First-principles data

rev-vdW-DF2 predicts that cyclo-CCH2CH2CHCCHCH2CH adsorbed on Ir(111) (remark: this method missed its lab check) has an E_f (vs. CH4(g), H2(g)) of 6.33 eV.
HISS predicts that a near-interface O vacancy at Al2O3 on cation-terminated In0.5Ga0.5As(001) (0.0 Å into the amorphous Al2O3 from interface 2, the lower cation-terminated (001) face of In0.5Ga0.5As against Al2O3, at a site bonded to 1 Al + 1 Ga + 1 In) (remark: one site in one model; shallow levels aren't counted; a lower structure may be missing) has a q (E_VBM ≤ E_F ≤ E_CBM, In0.5Ga0.5As) of 2 e.
ωB97M-V/C-PCM//B3LYP-D4 with no outer waters and a literature proton hydration energy predicts that the aqueous equilibrium [In(C2H6O7P2)(H2O)4]⁺ ⇌ [In(C2H6O7P2)(OH)(H2O)3] + H⁺ (ligand, in any protonation state: 1-hydroxyethane-1,1-diphosphonate) (remark: the same calculation in ωB97M-V/SMD missed its lab check) has a dissociation constant (pKa, 25 °C) of -0.8.
transition-state theory on r²SCAN+rVV10 gives tricarbonyl(1,3-cyclohexadiene)ruthenium adsorbed on a full inhibitor layer of butylphosphonic acid (bound by BuPO3H2 → PC4H10O3* + ½ H2; 5.7 per nm²), less one molecule per cell, on bare Ru(0001) (1.57 nm² cell, gas at 10 Pa) (remark: not checked against measurements; the reference layer relaxed to a lower form; with estimated vibrations) a log10 of the equilibrium site occupancy (fraction of sites) by the intact molecule at 250 °C, neglecting reactions of -9.5.
LAK on r²SCAN geometries predicts that a Ga atom (bonded to 4 O; 3.76 Å from the defect) at an O vacancy (charge 0; the missing O was bonded to 1 In, 1 Ga and 1 Zn; nearest metals Ga at 1.5 Å, Zn at 1.7 Å, In at 2.1 Å, Ga at 2.8 Å and Ga at 3.3 Å) in amorphous InGaZnO4 with a low mass density of 5.53 g cm⁻³ (remark: such values missed their lab check; a learned potential made the glass) has a NQCC C_Q for Ga-71 of 13.7 MHz.
r²SCAN+rVV10 gives a short-circuited ZrB2(0001)/Al0.75Sc0.25N(0001)/ZrB2(0001) capacitor with a wurtzite film and Zr-terminated electrodes (t = 8 cation layers, ordered zigzag chains of minority cations, ZrB2 (AlB2 type) strained to film, monodomain, abrupt interfaces) (remark: not checked against measurements; carriers spilled into the film in r2SCAN+rVV10, so barriers and fields reflect a pinned band edge, not the interface) an out-of-plane electric field in the film (negative when opposite to the polarization) of 11.3 MV/cm.
r²SCAN+rVV10 gives the reaction Si-Si + NH3 → Si-NH2 + H-Si of one molecule with one Si-Si bond in amorphous Si40C44H60 (SiC:H, [H] = 42 at.%) (at one 2.33 Å bond picked as typical, with the attacked Si bonded to 1 H, 1 C and 2 Si, and the leaving Si to 3 C and 1 Si at angles of 99°, 103° and 114° to the bond, at the transition state) (remark: the glass is a bond-switching model) a partial charge of the attacked silicon from Bader analysis of 1.84 e, a net Bader charge on the departing Si of 1.95 e, a q_Bader(N of the molecule) of -1.48 e and a Bader charge on the transferred H atom of 0.07 e.
r²SCAN+rVV10 gives monoclinic HfO2 (P21/c) (on a (001) polar-phase template at +3% epitaxial strain, each phase in its own minimum-energy orientation) (remark: not checked against measurements) a shortest axis of the pseudocubic unit cell of 5.074 Å, an intermediate edge length of the pseudocubic cell of 5.169 Å and a longest pseudocubic lattice parameter of 5.388 Å.